{"compound": "amorphous Ga2O3", "system": "O atom (bonded to 3 Ga; 3.22 Å from the defect) at an O vacancy holding one H (charge -1; as H on metal; the missing O was bonded to 3 Ga; nearest metals Ga at 1.7 Å, Ga at 1.9 Å, Ga at 2.3 Å, Ga at 3.4 Å and Ga at 3.6 Å)", "method": "DFT (r2SCAN)", "remark": "such values missed their lab check; a learned potential made the glass; metals trap two of the electrons, and in HSE06 such forms are almost never as stable as charge +1", "C_Q(¹⁷O) [MHz]": 4.77, "ηQ": 0.20}
{"compound": "amorphous 3:1:2 indium-gallium-zinc oxide", "system": "Ga atom (bonded to 4 O at 1.84 to 1.91 Å), sample 3, generated by quenching, no defect introduced", "method": "r2SCAN with semicore states", "remark": "such values missed their lab check; a learned potential made the glass; the sign means little, as η is near 1", "NQCC C_Q for Ga-71 [MHz]": -16.0}
{"compound": "antiparallel bilayer of MoS2 in AbA BaB stacking", "system": "site order: bottom to top, uppercase = anion", "method": "r2SCAN+rVV10", "remark": "not checked against measurements", "valence band edge Ev at the zone centre relative to the vacuum above the top surface [eV]": -5.725, "contribution of layer 1 from the bottom to the valence band maximum [%]": 50, "contribution of layer 2 from the bottom to the valence band maximum [%]": 50, "CBM energy at the K point referenced to the top-surface vacuum level [eV]": -4.382, "proportion of the conduction-band-edge state localised in layer 1 from the bottom [%]": 50, "proportion of the conduction-band-edge state localised in layer 2 from the bottom [%]": 50}
{"compound": "gaseous Ge2H4", "system": "name: digermene", "method": "r2SCAN-D4//ωB97X-D3(BJ)", "remark": "not checked against measurements", "adiabatic ionization potential [eV]": 7.83, "EA (vertical) [eV]": 0.67, "adiabatic electron affinity Eea [eV]": 1.63, "anion vertical electron detachment energy (VEDE) [eV]": 1.97}
{"compound": "the gas-phase dissociative ionization e⁻ + LaCl2(OMe) → LaCl2⁺ + OCH3 + 2 e⁻", "method": "PBE0-D3(BJ)//ωB97X-D3(BJ)", "remark": "not checked against measurements", "reaction threshold energy from thermochemistry at 0 K [eV]": 10.71}
{"compound": "a 4-atom Mo cluster on monolayer MoTe2", "system": "unreacted with the surface", "method": "DFT (PBEsol)", "remark": "the same calculation in r2SCAN+rVV10 missed its lab check", "energy of the heaped or upright form less the flat-lying form [eV]": -0.75}
{"compound": "α-quartz SiO2", "system": "complex of an O vacancy defect and Hf at the Si position, charge -1, spin 1/2, about C1 symmetry, nucleus: O with 2 Si at 1.59 to 1.68 Å, 3.87 Å from the atom with the most spin", "method": "hybrid DFT (HSE06)", "remark": "a lower, rearranged state exists", "smallest-magnitude principal value of the ¹⁷O hyperfine tensor [MHz]": -6.39, "¹⁷O principal hyperfine coupling constant (middle by magnitude) [MHz]": -7.06, "¹⁷O principal hyperfine coupling constant (largest in magnitude) [MHz]": -14.6, "core spin-polarisation contribution to A_iso(¹⁷O) [MHz]": 1.56}
{"compound": "non-crystalline HfO2 with 6.7 surface OH groups per square nanometer", "system": "reaction O-H* + Hf(NMe2)4 → O-Hf(NMe2)3* + HNMe2 (Hf(NMe2)4 = tetrakis(dimethylamido)hafnium) at a full inhibitor layer of hexamethyldisilazane (bound by SiMe3(NHSiMe3) + H* → SiC3H9* + SiC3H11N; 2.5 per nm²), less one molecule per cell,, 1.19 nm² of surface per supercell", "method": "ωB97M-V//r2SCAN+rVV10", "remark": "not checked against measurements; from a constrained structure, not a true saddle; one patch of a glass that a learned potential made; the top may be a constrained point on the way into the layer", "saddle-point energy relative to the isolated reactants [eV]": -1.03, "ΔETS = ETS(with inhibitor) − ETS(without inhibitor), best site on each surface [eV]": 1.09}
{"compound": "Si", "space_group": "Fd-3m, No. 227", "system": "N interstitial at the perfect 60° dislocation, Burgers vector 1/2⟨110⟩, line along ⟨110⟩, glide plane (111), core structure: glide set, with a 5/7 ring and its core atoms paired along the line, one defect per 15.4 Å of line", "method": "DFT (r2SCAN)", "remark": "this method missed its lab check", "defect–dislocation binding energy for q = +1, positive for attraction [eV]": 1.80, "defect–dislocation binding energy for q = -1, positive for attraction [eV]": 1.94}
{"compound": "Cu", "space_group": "Fm-3m, No. 225", "system": "brittle cleavage along a (111) sheet of Pt solutes occupying Cu lattice sites, 4.52 Pt atoms/nm² (1 per 4 primitive surface cells), charge-neutral supercell, cleaved between atomic layers 2.06 Å apart, Pt on the relaxed cleavage surface", "method": "DFT (r2SCAN)", "work function Φ (of the face with Pt) [eV]": 5.04}
{"compound": "Ba-doped m-HfO2 (P21/c), 3.12 cat% Ba, with 1.56% compensating O vacancies", "system": "εxx = εyy = +2% referred to the polar phase's (001) plane, this phase's own lowest-energy orientation, one SQS realization, Hf31BaO63", "method": "DFT (r2SCAN)", "remark": "not checked against measurements", "energy above the polar Pca2_1 film [meV per formula unit]": -70.9}
{"compound": "InGaZnO4 (amorphous, low density, 5.24 g/cm³)", "system": "O atom (bonded to 1 In, 1 Ga and 1 Zn; 2.85 Å from the defect) at an O vacancy holding one H (charge -1; as H on metal; the missing O was bonded to 1 Ga and 2 Zn; nearest metals Zn at 1.3 Å, Zn at 1.6 Å, Ga at 1.7 Å, In at 3.1 Å and Zn at 3.5 Å)", "method": "DFT (r2SCAN)", "remark": "such values missed their lab check; a learned potential made the glass; metals trap two of the electrons, and in HSE06 such forms are almost never as stable as charge +1", "C_Q(¹⁷O) [MHz]": 5.38, "ηQ": 0.61}
{"compound": "an isolated pair of neutral Si and Zn atoms", "system": "lowest electronic state found, classical scattering by the repulsive part of the potential, by centre-of-mass energy", "method": "scalar-relativistic ωB97M-V", "remark": "not checked against measurements", "transport cross section at 100 eV [Å²]": 2.99, "transport cross section at 300 eV [Å²]": 1.78, "transport cross section at 1000 eV [Å²]": 0.899, "transport cross section at 3000 eV [Å²]": 0.417}
{"compound": "Ge–H bond oxidation by peracetic acid (PAA) in water for the GeH(SiH3)(OH)-H cluster model of SiGe", "system": "one-step oxidation pathway at c_etchant = 1 M, model with 3 additional explicit H₂O", "method": "ωB97M-V/C-PCM//B3LYP-D4", "remark": "this method missed its lab check; probably too high, as this functional overestimates saddles with a long O-O bond", "relative free energy of the TS (Ge-H and O-O cleavage with Ge-O and H-O formation, separated reactants = 0, 25 °C) [kJ/mol]": 128.3}
{"compound": "3C-SiC", "space_group": "F-43m", "system": "O on C's site next to a vacancy of C, 3C polytype, charge +1, spin 1/2, about Cs symmetry, nucleus: Si with 2 C at 2.02 Å and 3 Si at 2.35 to 2.63 Å, 2.63 Å from the atom with the most spin", "method": "r2SCAN on HSE06 geometries", "Voronoi atomic spin population ρ [electrons]": 0.099}
{"compound": "N2 on clean monoclinic ZrO2(-111)", "system": "molecular adsorption, coverage 0.75 nm⁻²", "method": "r2SCAN+rVV10", "net Bader charge of the adsorbate [e]": -0.01, "ΔE_vac on adsorption [eV]": -0.15}